Computed values

butanal adsorbed on bare Ru(0001), molecularly adsorbed at 0.99 per nm²
functional: vdW-DF2
min. d(C–Ru), adsorbate C to surface Ru: 2.21 angstrom

non-crystalline InGaZnO$_4$, O atom (of a hydroxyl; neighbours Ga at 2.02 Å (which has 5 O), In at 2.28 Å (6 O), In at 2.33 Å (5 O); H at 0.983 Å; 0.98 Å from the defect) at interstitial H (charge +1; as a hydroxyl; nearest metals In at 2.5 Å, In at 2.7 Å, In at 2.7 Å, Ga at 2.7 Å and Ga at 2.8 Å)
functional: DFT-r2SCAN
remark: not checked against measurements; a learned potential made the glass; without the cell's charged background, about 0.2 eV higher per unit of positive charge; with the core hole its sign may differ
initial-state O 1s core-level binding energy shift relative to the O average in the defect-free film: 1.07 eV
initial-state oxygen 1s core-electron binding energy minus that of the same atom without the defect: 1.28 eV

hydroxylated monoclinic ZrO2(-111), with 2.3 terminal OH, 2.3 bridging OH and 2.3 H2O per nm², reaction O-H* + GaMe3 → O-GaMe2* + CH4 (first ligand exchange), 1.33 nm² supercell
functional: r2SCAN+rVV10
remark: this method missed its lab check on barriers
apparent activation energy (TS relative to the separated reactants): -0.38 eV
energy barrier of the reverse surface reaction, from adsorbed products: 1.96 eV

gaseous C2HF, name: fluoroacetylene
functional: ωB97M-V//ωB97X-D3(BJ)
ionization energy without geometry relaxation: 11.22 eV
adiabatic ionization energy: 10.98 eV

amorphous In-Ga-Zn oxide (In:Ga:Zn = 1:3:2), O atom (neighbours Ga at 1.83 Å (which has 3 O), Ga at 1.83 Å (4 O), In at 2.19 Å (5 O); 3.41 Å from the defect) at an O vacancy holding one H (charge 0; as H on metal; the missing O was bonded to 1 In and 2 Ga; nearest metals Ga at 1.6 Å, Ga at 1.9 Å, In at 2.5 Å, Zn at 3.3 Å and In at 3.5 Å)
functional: DFT-r2SCAN
remark: a learned potential made the glass; it may ionize in a larger cell; this form is never the stable one in HSE06
atomic s spin population ρ$_s$ in the PAW sphere: 0.005 electrons
p-projected spin density integrated over the atomic PAW sphere: 0.049 electrons

hydroxylated wurtzite ZnO(10-10), with 3.0 terminal OH, 3.0 bridging OH and 3.0 H2O per nm², reaction O-H* + ZrCl4 → O-ZrCl3* + HCl (first ligand exchange), 1.34 nm² supercell
functional: HSE06-D3(BJ)//r2SCAN+rVV10
remark: r2SCAN+rVV10 missed its lab check on barriers; other bonds change too; the saddle may be that of another motion
activation energy from the adsorbed state: 1.30 eV
apparent activation energy (TS relative to the separated reactants): -1.05 eV
energy barrier of the reverse surface reaction, from adsorbed products: 0.08 eV

aluminum–iron neutral-atom pair in isolation, different orbitals for different spins, lowest state found
functional: scalar-relativistic LDA
remark: unlike r2SCAN's
net number of unpaired spins at a separation of 1.2 Å: 1
net number of unpaired spins at a separation of 1.3 Å: 1

aqueous conversion of [Bi(C2H8N2)(H2O)5]³⁺ (distorted pentagonal bipyramidal, singlet, ligand bound by 2 amine N) to [Bi(C2H8N2)(H2O)4]³⁺ (octahedral, singlet, ligand bound by 2 amine N), balanced by liquid water; ligand, in any protonation state: ethylenediamine
functional: r2SCAN-D4/SMD//B3LYP-D4 with no outer waters
remark: not checked against measurements
standard Gibbs energy change at 25 °C: 7.1 kJ mol⁻¹

β-Si$_3$N$_4$, C$_{Si}$–C$_{N}$ center, charge +2, spin 1/2, on the N site with 3 Si at a mean 1.73 Å, about Cs symmetry, nucleus: Si with 4 N at 1.71 to 1.74 Å, 2.78 Å from the atom with the most spin, mean of 2 alike
functional: DD-PBE0 on HSE06 geometries
N↑ − N↓ in the atom's Voronoi cell: 0.021 electrons

amorphous phase of In-Ga-Zn-O with 5:1:6 cation stoichiometry, O atom (bonded to 1 In and 3 Zn; 3.09 Å from the defect) at an O vacancy (charge +2; the missing O was bonded to 1 In and 3 Zn; nearest metals Zn at 1.8 Å, Zn at 2.4 Å, Zn at 2.5 Å, Zn at 2.9 Å and In at 3.2 Å)
functional: HSE06 on r2SCAN geometries
remark: such values missed their lab check; a learned potential made the glass
electric quadrupole coupling constant C_Q of the O-17 nucleus: -3.02 MHz

Ir$_2$BaB$_2$ (I4/mmm), at the r2SCAN equilibrium geometry
functional: LAK
ρλ along the a axis at constant λ: 22.8 ×10⁻¹⁶ Ω m²
(ρ₀λ)_c, constant mean free path: 41.1 ×10⁻¹⁶ Ω m²
resistivity scaling figure of merit ρλ (constant-λ approximation, from orientation-averaged σ): 26.8 ×10⁻¹⁶ Ω m²

amorphous Al$_2$O$_3$ surface with an OH density of 7.2 nm⁻², reaction [C5H7O2]* + Mo(MeCp)(CO)2(NO) → [C5H7O2]Mo(MeCp)(CO)(NO)* + CO (Mo(MeCp)(CO)2(NO) = dicarbonyl(methylcyclopentadienyl)(nitrosyl)molybdenum) at a full inhibitor layer of acetylacetone (enol) (bound by Hacac + OH* → C5H7O2* + H2O; 3.6 per nm²), surface cell area 1.11 nm²
functional: r2SCAN+rVV10
remark: not checked against measurements; one patch of a glass that a learned potential made; the slab has a lower form
ΔE$_r$ for forming the adsorbed products from the non-interacting reactants: 0.82 eV
reaction energy from the separated reactants to the separated products: 0.94 eV

Sb on Sn's site in free-standing monolayer SnSe (puckered)
functional: r2SCAN+rVV10
remark: the same atoms are lower as another defect; an unsure charge correction; such values missed their lab check
(-/2-) charge transition level above the VBM: 1.80 eV
(-/2-) charge transition level below the CBM: -0.41 eV
defect level ε(-1/-2) with respect to the vacuum level: -2.86 eV

polar orthorhombic (Pca21) HfO2 with Gd on 6.25% of the cation sites and compensating vacancies on 1.56% of the O sites, (111) film at -2% biaxial strain, one quasi-random Hf30Gd2O63 cell
functional: r2SCAN+rVV10
mean net Bader charge of Gd: 2.19 e
mean net Bader charge of Hf: 2.72 e
mean net Bader charge of O: -1.37 e

body-centered cubic Mo(211) covered by a thin melt-quenched Si$_3$N$_4$ overlayer, layer with 48 atoms nm⁻², mean of 2 structures, cell cross-section 146 Å²
functional: r2SCAN + Boltzmann transport
remark: this method missed its lab check; a learned potential made the layer
fraction of drift momentum lost in surface scattering, 1 - p (0 if specular): 0.737
one surface's contribution to (ρ − ρ$_0$)d in a thick film, averaged over all current directions: 8.45 μΩ cm nm
(ρ − ρ$_{bulk}$)·d per surface of a thick film, current parallel to [1$\bar{1}$$\bar{1}$]: 7.35 μΩ cm nm
(ρ − ρ$_{bulk}$)·d per surface of a thick film, current parallel to [01$\bar{1}$]: 9.55 μΩ cm nm

a single Pt adatom on Rh(100)
functional: r2SCAN+rVV10
remark: the program warned about an electronic state
shortest adatom–Rh bond length at the global-minimum site: 2.58 angstrom
height above the topmost atom of the clean surface at the most stable adsorption site: 1.73 angstrom
net atomic charge from Bader analysis at the most stable site: -0.28 e
adatom local spin magnetic moment, magnitude, by Hirshfeld analysis at the energetically most favorable site: 0.00 Bohr magnetons